With DFT (LDA), we obtain for Ti₂ZrPb₃O₉ in P4mm, no. 99 (+1% axial strain in the [001] direction) an electron effective mass of 0.77 electron masses.
Calculations on Cd₃SSeTe in Cc, no. 9 with DFT-PBEsol yield an electron effective mass of 0.06 electron masses.
With DFT-PBEsol, we obtain for wurtzite magnesium telluride in P6₃mc, no. 186 (+2% axial strain in the [11̄00] direction) an electron effective mass of 0.17 electron masses.
With vdW-DF2, we obtain for zirconium nitride bromide in Pmmn, no. 59 (fixed ZrNI cell) an electron effective mass of 0.50 electron masses.
With PBE+D3, we obtain for Ga3AlP4 in Amm2 (at 6 GPa) (remark: doubtful) an electron effective mass of 0.43 electron masses.
Calculations on PbGe5C6 in P3m1 with DFT-PBEsol yield an electron effective mass of 0.39 electron masses.
With DFT (r2SCAN), we obtain for SnGe₄Si₇ in Cm, no. 8 (under uniaxial strain of +2.25% in the [010] direction, other dimensions fixed) an electron effective mass of 0.30 electron masses.
Calculations on Mg₅S₃Se₂ in R3m, no. 160 with DFT-PBE yield an electron effective mass of 0.23 electron masses.
Calculations on CdHgC₂O₆ in R3̄, no. 148 (under biaxial strain of +3% in the (0001) plane) with DFT-PBE yield an electron effective mass of 0.55 electron masses.
Calculations on AgTe in Pnma with DFT-PBE yield an electron effective mass of 0.20 electron masses.
Experimentally, SiO2 (amorphous) has an electron mass of 0.5 m_e (film, tunnelling effective mass, thermally grown thin oxide, Fowler-Nordheim tunnelling). With DFT-PBE, we obtain for low quartz (silicon(IV) oxide) (+3% axial strain in the [0001] direction) an electron effective mass of 0.51 electron masses.
With DFT-PBEsol, we obtain for Ta₂LuYO₈ in C2, no. 5 (remark: doubtful) an electron effective mass of 1.43 electron masses.
Calculations on CuTe2I in P21/c (+4.5% shear strain between [001] and [010]) with PBE+D3(BJ) (remark: doubtful: it relaxed to a cell whose proportions differ from the given one's by over 8%) yield an electron effective mass of 0.44 electron masses.
With rev-vdW-DF2, we obtain for Pb₂SnSeTe₂ in P3m1, no. 156 an electron effective mass of 0.12 electron masses.
Calculations on B2O3 in R-3c with rev-vdW-DF2 yield an electron effective mass of 0.68 electron masses.
Calculations on GaIn₂P₃ in Cm, no. 8 (ordered, space group Cm) with WC yield an electron effective mass of 0.08 electron masses.
With DFT (r2SCAN), we obtain for B-ditantalum pentoxide (under biaxial strain of +2.25% in the (010) plane) (remark: doubtful) an electron effective mass of 2.03 electron masses.
Calculations on ZrHf₃O₈ in P4̄2m, no. 111 with MS2 yield an electron effective mass of 0.85 electron masses.
With rev-vdW-DF2, we obtain for BST 50/50 in Amm2, no. 38 (under biaxial strain of -1% in the (010) plane) an electron effective mass of 0.60 electron masses.
Calculations on a two-dimensional crystal of Sc₂Ge₂Se₅ (ε_biax = +2% in plane) with DFT-PBE yield an electron effective mass of 0.17 electron masses.
Calculations on Ga₃P₂As in P3m1, no. 156 (under +3% shear between [112̄0] and [0001]) with DFT (LDA) yield an electron effective mass of 0.17 electron masses.
With DFT-PBE, we obtain for In3Al2P2Sb3 in Imm2 (remark: doubtful: the gap is so narrow that the bands may be inverted) an electron effective mass of 0.03 electron masses.
With non-SCC DFTB+LJ (tight binding), we obtain for a two-dimensional crystal of moly disulfide an electron effective mass of 0.59 electron masses.
With DFT-PBEsol, we obtain for InYBa₂Se₅ in Cmc2₁, no. 36 (under biaxial strain of +1% in the (001) plane) an electron effective mass of 0.20 electron masses.
Calculations on AlGa₃N₄ in P3m1, no. 156 (under biaxial strain of -0.5% in the (0001) plane) with GLLB-SC yield an electron effective mass of 0.24 electron masses.
Calculations on WMo₃Se₈ in Imm2, no. 44 ((010)-plane biaxial strain: +3.6%, cell clamped out of plane) with PBE+D3(BJ) yield an electron effective mass of 0.69 electron masses.
With rev-vdW-DF2, we obtain for Sn6SSe5 in Amm2 (remark: doubtful: the gap is so narrow that the bands may be inverted) an electron effective mass of 0.22 electron masses.
Calculations on Mg3CdZn2Se6 in P3m1 (on the lattice of Mg3CdZn2S6) with DFT (r2SCAN) yield an electron effective mass of 0.18 electron masses.
With DFT-PBEsol, we obtain for hedenbergite (FeCaSi₂O₆) (remark: doubtful: the gap is so narrow that the bands may be inverted) an electron effective mass of 4.82 electron masses.
Calculations on SnZrPb₂O₆ in Pmm2, no. 25 with PBE+U yield an electron effective mass of 0.46 electron masses.
Calculations on Mg₂PbSeTe₂ in Imm2, no. 44 (+2% axial strain in the [010] direction) with DFT (r2SCAN) yield an electron effective mass of 0.56 electron masses.
Calculations on Sn₈CaSr₇O₂₄ in Pm3̄m, no. 221 with DFT-PBE yield an electron effective mass of 0.18 electron masses.